Computed values

Mg on Al's site next to Zn on Al's site in wurtzite AlN (P63mc) (charge 0, spin 1, about Cs symmetry, nucleus: Al with 4 N at 1.84 to 1.92 Å, 3.84 Å from the atom with the most spin, mean of 2 alike) was studied in DD-PBE0 on HSE06 geometries (remark: the isotropic part lacks core polarization), where its ²⁷Al Fermi contact coupling A_iso equals -12.1 MHz and its ²⁷Al anisotropic hyperfine constant b (A∥ = a + 2b) equals 0.56 MHz.